DFT results

CsRbSnCl6 in F-43m
functional: SevenNet-l3i5 (machine-learned potential)
V/N: 32.9 Å3/atom

AgInCl4 in C2/m, +1.5% biaxial strain in the (100) plane
functional: DFT (LDA)
V/N: 23.6 Å3/atom